RPBE//rev-vdW-DF2 predicts that the reaction Al(CH3)(Cp)* → Al(Cp)* + CH3* on Al/Cu-terminated η2-CuAl(001) (axes b < c < a) (remark: this method puts whole depositions too far uphill) has a reaction energy with each species adsorbed separately of -0.55 eV. r2SCAN+rVV10 gives a surface Cu atom (bonded to 9 Cu, and to N of the adsorbate; 0.2 Å above the adsorbate-free surface's top heavy atom) beside intact adsorbed SiMe3(NH2) on bare Cu(111) (coverage 1.14 per nm²) a shortest Cu–Cu bond of 2.54 Å, a longest Cu–Cu bond length of 2.62 Å and a Cu–N bond length to the adsorbate of 2.12 Å.